one Ir atom on free-standing graphene with a Stone-Wales defect (at its deepest site) was studied in r²SCAN+rVV10 (remark: the atom heals the defect), where its out-of-plane distance from the center plane of the sheet equals 2.05 Å, its Bader effective charge of Ir, positive for electron loss equals 0.10 e, its Hirshfeld magnetic moment of Ir equals 1.02 Bohr magnetons, its total spin magnetic moment equals 1 Bohr magnetons and its distance of closest approach between Ir and C atoms equals 2.06 Å.
Ru2Si (space group Pnma) (r2SCAN structure, axes b < a < c) was studied in r2SCAN, where its ballistic conductance per unit area across the (001) plane equals 0.544 ×10¹⁵ S/m², its ballistic conductance per unit area across the (100) plane equals 0.501 ×10¹⁵ S/m², its ballistic conductance per unit area across the (010) plane equals 0.754 ×10¹⁵ S/m², its ballistic conductance per unit area across the (110) plane equals 0.656 ×10¹⁵ S/m², its ballistic conductance per unit area across the (101) plane equals 0.547 ×10¹⁵ S/m² and its ballistic conductance per unit area across the (011) plane equals 0.698 ×10¹⁵ S/m².
Within rev-vdW-DF2//r²SCAN+rVV10, the AlCl₃/amorphous InGaZnO₄ adsorption system with a bare substrate (undissociated, 0.86 molecules/nm²) (remark: not checked against measurements; one small patch, and a learned potential made the glass) is found to have an E(adsorbate/surface) − E(surface) − ½E(Al₂Cl₆) of -2.73 eV.
Within ωB97M-V//ωB97X-D3(BJ), the gas-phase dissociation Si(NHtBu)2⁺ → Si(NHtBu) + NHtBu⁺ (rearranged) (remark: not checked against measurements) is found to have a dissociation energy at 0 K of 1.50 eV.
Within r2SCAN, polar orthorhombic (Pca21) Hf₀.₅Zr₀.₅O₂ with Ti on 6.25% of the cation sites ((111)-oriented film at +1% epitaxial strain, biaxial, one Hf₁₅Zr₁₅Ti₂O₆₄ special quasirandom structure, uniform switching in which polar layers become spacers and vice versa) (remark: the same calculation in r2SCAN+rVV10 missed its lab check; another path to the same state is lower; real films switch at far lower fields) is found to have an intrinsic coercive field from the maximum slope of the switching path, forward of 8.4 MV/cm and an Ec,int from the path's maximum slope, backward direction of 8.6 MV/cm.
Within optB88-vdW//rev-vdW-DF2, the reaction Ir(EtCp)(chd)* → Ir(chd)* + (EtCp)* on Ir(111) precovered with 1.2 (EtCp) per nm² (1.61 nm² cell, chd: 1,3-cyclohexadiene) (remark: the same calculation in rev-vdW-DF2 missed its lab check on clean surfaces' barriers; any barrier to entering the layer is left out; DFT didn't follow the whole path; the saddle is mainly another motion than the bond's breaking) is found to have a TS energy vs. gas-phase reactant of -0.39 eV.
one Zr atom on free-standing pristine monolayer 1T-TiS2 (where it lands) was studied in r²SCAN+rVV10 (remark: this method missed its lab check), where its out-of-plane distance from the center plane of the sheet equals 2.48 Å.
Si on Ga's site in CuAu-I ordered InGaAs2 (space group P-4m2) (In and Ga in alternate (001) planes (the real alloy is mostly random), charge +1, atom: As with 1 Si at 2.40 Å, 1 Ga at 2.53 Å and 2 In at 2.66 Å, 2.4 Å from the defect) was studied in HSE06 ΔSCF on r²SCAN geometries (remark: such values missed their lab check; one k-point can split like atoms by about 0.3 eV), where its ΔEB(As 3d) relative to the perfect crystal equals 0.54 eV.
MeSO3H adsorbed on bare Co(0001) (undissociated, 1.19 molecules/nm²) was studied in vdW-DF2 (remark: the same calculation in r2SCAN+rVV10 missed its lab check; at best metastable, as a reacted form is lower in r2SCAN+rVV10), where its adsorption energy (negative if bound) equals -0.49 eV.
Pt_Al in α-Al₂O₃ (defect charge +1, conc. 1E20 cm-3, w/o free-carrier scattering, directional avg.) was studied in r²SCAN + T-matrix and Boltzmann transport (remark: this method missed its lab check on dopants that give free carriers; the defect's scattering is probably a little low), where its phonon thermal conductivity kph at 300 K for a Casimir length of 20 nm equals 10.6 W/(m K), its phonon thermal conductivity kph at 300 K for a Casimir length of 100 nm equals 15.5 W/(m K) and its phonon thermal conductivity kph at 300 K for a Casimir length of 1000 nm equals 21.3 W/(m K).
Interstitial H (charge +1; 1.8 Å into the amorphous SiO2 from the interface; nearest its centre are H at 0.0 Å, O at 1.0 Å and O at 1.8 Å) in a stack of a-SiO₂ on a-InGaZnO₄ was studied in PBEsol on HSE06 geometries (remark: atoms' shifts narrowly missed their lab check; one small model of the interface; includes a wider rearrangement of the stack), where its initial-state O 1s XPS shift produced by the defect at a single atomic site 1.0 Å from its center equals 2.24 eV, its initial-state O 1s XPS shift produced by the defect at a single atomic site 1.8 Å from its center equals 0.94 eV, its initial-state Si 2p XPS shift produced by the defect at a single atomic site 2.3 Å from its center equals 1.16 eV, its initial-state O 1s XPS shift produced by the defect at a single atomic site 2.4 Å from its center equals 0.58 eV, its initial-state Si 2p XPS shift produced by the defect at a single atomic site 2.5 Å from its center equals 0.58 eV and its initial-state O 1s XPS shift produced by the defect at a single atomic site 2.7 Å from its center equals 0.45 eV.
the reaction Al(Me-amd)Cl2* → Al(Me-amd)Cl* + Cl* on Al/Co-terminated CoAl(110) (Me-amd: N,N'-dimethylacetamidinate) was studied in rev-vdW-DF2 (remark: this method puts whole depositions too far uphill), where its ΔrE for separately adsorbed species equals -0.18 eV.
An In atom (neighbours O at 2.06, 2.11, 2.12 and 2.24 Å; H at 1.81 Å; nearest metal Ga at 3.04 Å; 1.81 Å from the defect) at an O vacancy holding two H (charge +2; as one H on metal and a hydroxyl; the missing O was bonded to 3 In; nearest metals In at 1.9 Å, In at 2.1 Å, In at 2.3 Å, In at 3.1 Å and Ga at 3.3 Å) in amorphous In-Ga-Zn oxide (In:Ga:Zn = 2:1:1) was studied in HSE06 on r²SCAN geometries (remark: such values missed their lab check, which had only other elements; a learned potential made the glass), where its QCC C_Q for In-115 equals 382 MHz and its quadrupolar asymmetry equals 0.45.
Within rev-vdW-DF2, the decomposition of adsorbed MoO₂(HCl)(NH₂) to adsorbed MoO₂(NH₂) and HCl over the Mo/N-terminated (001) surface of β-Mo₂N (remark: this method puts whole depositions too far uphill; a bond is so stretched that an adsorbate may be little more than its pieces) is found to have a ΔrE for separately adsorbed species of -0.14 eV.
the gas-phase reaction Ni(CH2CHCH2)2 → NiH(CH2CHCH2) + CH2CCH2 was studied in optB88-vdW//PBE0-D3(BJ) (remark: not checked against measurements), where its enthalpy of reaction at 298 K equals 290.6 kJ/mol.
the gas-phase insertion HfF4 + SiCl2 → Hf(SiCl2F)F3 was studied in ωB97X-D3(BJ), where its net atomic charge of Hf in the product from Hirshfeld population analysis equals 0.81 e and its net atomic charge of Si in the product from Hirshfeld population analysis equals 0.28 e.
Al-doped, O-deficient tetragonal HfO₂ (P42/nmc) with Al on 12.5% of cation sites and compensating vacancies on 3.12% of O sites (zero pressure, one Hf₂₈Al₄O₆₂ SQS) was studied in r²SCAN+rVV10 (remark: the tetragonal cell is distorted, and is tetragonal only on average), where its mean Bader net atomic charge on aluminum equals 2.58 e, its mean Bader net atomic charge on hafnium equals 2.73 e and its mean Bader net atomic charge on oxygen equals -1.40 e.
An In atom (bonded to 5 O; to 6 O without the defect; 2.67 Å from the defect) at an O vacancy holding one H (charge -1; as H on metal; the missing O was bonded to 2 In, 1 Ga and 1 Zn; nearest metals Zn at 1.8 Å, In at 1.8 Å, Zn at 2.5 Å, In at 2.7 Å and In at 3.5 Å) in amorphous multicomponent oxide with In, Ga and Zn cations in a mole ratio of 4:1:1 was studied in r2SCAN (remark: not checked against measurements; a learned potential made the glass; it may ionize in a larger cell; metals trap two of the electrons, and in HSE06 such forms are almost never as stable as charge +1; without the cell's charged background, about 0.2 eV higher per unit of positive charge; with the core hole its sign may differ), where its initial-state In 1s core-level shift (CLS) from the mean In binding energy in the defect-free film equals -0.01 eV and its initial-state contribution to the In 1s binding energy shift, referenced to the same atom with no defect present equals -0.15 eV.
Within r²SCAN ΔSCF on r²SCAN+rVV10 geometries, a surface Al atom (bonded to 6 Ni and 4 Al, and to N of the adsorbate; 0.1 Å above the adsorbate-free surface's top heavy atom) beside intact adsorbed NO on bare (110) face of NiAl (1.08 nm⁻² coverage) (remark: its lab check passed, but had no case like this) is found to have an Al 2p3/2 relative binding energy (substrate line set to zero) of 0.51 eV, an Al 2p3/2 CLS in the initial-state approximation, relative to the substrate peak of 0.62 eV and a relaxation contribution to the Al 2p3/2 chemical shift with respect to the substrate peak of -0.11 eV.
Within HISS, oxygen-vacancy–nitrogen complex near the interface of an amorphous Al₂O₃ film on amorphous In₃GaZn₂O₈ (6.7 Å from interface 2 on the amorphous In₃GaZn₂O₈ side) (remark: one site in one model; one charge is only metastable; the glass itself may hold the carrier; includes a wider rearrangement of the stack; the same calculation in HSE06 missed its lab check) is found to have a Fermi level above the amorphous In₃GaZn₂O₈ VBM at which charge states +1 and 0 have equal formation energy of 3.24 eV.
Within B2GP-PLYP-D3(BJ)//ωB97X-D3(BJ), gaseous BCl3 (name: boron trichloride) (remark: not checked against measurements) is found to have an AEA of 0.47 eV and a vertical detachment energy of the anion of 1.72 eV.
Within HSE06, Va_Ge in α-quartz GeO₂ (space group P3₁21) (charge -1, spin 1/2, about C1 symmetry, nucleus: Ge with 4 O at 1.74 to 1.77 Å, 1.77 Å from the atom with the most spin) (remark: this charge is never the stable one; the isotropic part lacks core polarization) is found to have a smallest-magnitude principal value of the ⁷³Ge hyperfine tensor of 25.0 MHz, a ⁷³Ge principal hyperfine coupling constant of intermediate magnitude of 26.2 MHz and a germanium-73 hyperfine interaction along the principal axis of strongest coupling of 27.3 MHz.
orthorhombic Ba1 Pb1 (space group Cmcm) (structure optimized with r2SCAN, axes chosen so that b > a > c) was studied in LAK, where its vF (Fermi-surface average) equals 5.40 ×10⁵ m/s.
Within transition-state theory on rev-vdW-DF2//r²SCAN+rVV10, the reaction Ru(C6H6)(chd) → RuC12H14(H)* (in which its Ru-C bond parts, with what it took from the surface in brackets; Ru(C6H6)(chd) = (benzene)(1,3-cyclohexadiene)ruthenium) on Si(100)-(2×1) with two H per dimer, one on each dimer atom (cell footprint 1.18 nm², gas pressure set to 10 Pa) (remark: this method missed its lab check on sticking probabilities; a lower path may exist; with estimated vibrations) is found to have a base-10 logarithm of the unimolecular rate constant from the adsorbed state in s⁻¹ at 250 °C of 0.9.
Within r2SCAN, the fcc iridium (111) junction with a 3-atomic-plane Ta-terminated rock-salt TaN(111) liner (bottom layer first, near-coincidence cell with 4, 3 and 4 surface unit cells, strain no more than 0.7%, twist angles between neighbouring crystals' close-packed directions θ1 = 30°, θ2 = 30°, parallel lead orientations (no twin)) (remark: an idealized interface) is found to have an interlayer gap between the lower Ir and the TaN of 2.21 Å, a closest Ir-N approach between the lower Ir and the TaN of 3.58 Å and a closest Ir-Ta approach between the lower Ir and the TaN of 2.47 Å.
Within scalar-relativistic r²SCAN, the argon–technetium neutral-atom pair in isolation (sign convention: + for a positive Tc end, state: lowest found) is found to have an electric dipole moment μ(r = 0.6 Å) of 1.35 D, an electric dipole moment μ(r = 0.7 Å) of 2.16 D, an electric dipole moment μ(r = 0.8 Å) of 2.89 D, an electric dipole moment μ(r = 0.9 Å) of 2.65 D, an electric dipole moment μ(r = 1 Å) of -0.18 D and an electric dipole moment μ(r = 1.1 Å) of 0.67 D.
Within RPBE//r²SCAN+rVV10, the etch step *MoOF3 + *F → MoOF4(g) (the Mo is an adatom, and takes F from the terrace) on F-covered Mo(110) (0.9 F atoms per nm² on the terrace) (in-plane supercell area: 1.12 nm2) (remark: not checked against measurements; a lower path may exist; other bonds change too) is found to have a reaction barrier of 0.62 eV, an energy barrier of the back reaction from the adsorbed products of 0.83 eV and an overall barrier including desorption (largest rise from any state to a later one) of 2.67 eV.
gaseous Hf(OMe)3(SMe) (name: (methanethiolato)trimethoxohafnium) was studied in ωB97M-V//ωB97X-D3(BJ), where its sulfur 3p content of the orbital vacated by vertical electron removal equals 82 %, its oxygen 2p content of the orbital vacated by vertical electron removal equals 5 %, its hydrogen 1s content of the orbital vacated by vertical electron removal equals 5 %, its hafnium 5d content of the orbital vacated by vertical electron removal equals 5 % and its RMS radius of the vertically ionized orbital equals 1.6 Å.
Within r²SCAN+rVV10, wurtzite AlN with Gd on 8.33% of the cation sites ((0001) film at +3% biaxial strain, one quasi-random Al44Gd4N48 cell) (remark: not checked against measurements) is found to have a stiffened longitudinal acoustic velocity along c of 9.13 km s⁻¹.
Within HSE06 + transition-state theory with r²SCAN prefactors, V_O defect in amorphous Ga-Zn oxide, Ga/Zn = 1/2 (156-atom model no. 5) (remark: a learned potential made the glass; not checked against measurements) is found to have a trap-limited defect diffusivity at 100 °C as log10(D in cm²/s), EF at the CBM, trapping in charge state 0 of -26.1, a trap-limited defect diffusivity at 200 °C as log10(D in cm²/s), EF at the CBM, trapping in charge state 0 of -20.5, a trap-limited defect diffusivity at 300 °C as log10(D in cm²/s), EF at the CBM, trapping in charge state 0 of -16.8 and a trap-limited defect diffusivity at 400 °C as log10(D in cm²/s), EF at the CBM, trapping in charge state 0 of -14.2.
An O atom (bonded to 1 In and 3 Zn; 3.16 Å from the defect) at interstitial H (charge -1; as H on metal; nearest metals Zn at 1.6 Å, Zn at 1.7 Å, In at 2.9 Å, In at 3.1 Å and Zn at 3.3 Å) in amorphous multicomponent oxide with In, Ga and Zn cations in a mole ratio of 2:1:3 was studied in r2SCAN (remark: not checked against measurements; a learned potential made the glass; usually not the lowest form at this charge; without the cell's charged background, about 0.2 eV higher per unit of positive charge; with the core hole its sign may differ), where its initial-state O 1s core-level shift (CLS) from the mean O binding energy in the defect-free film equals -0.04 eV and its initial-state contribution to the O 1s binding energy shift, referenced to the same atom with no defect present equals -0.03 eV.
the aqueous [Ni(C₉H₆NO)(H₂O)₄]⁺ ion (octahedral, triplet, ligand bound by 1 phenolic O and 1 ring N; ligand, in any protonation state: 8-hydroxyquinolinate) was studied in B3LYP-D4/C-PCM with 12 explicit outer waters, where its mean Ni–N_ring bond distance equals 2.063 Å, its mean bond length from Ni to the ligand's phenolic O equals 2.075 Å, its average Ni–Ow bond distance equals 2.119 Å, its number of hydrogen bonds donated to outer-sphere water molecules equals 8 and its number of hydrogen bonds accepted from outer-sphere water molecules equals 4.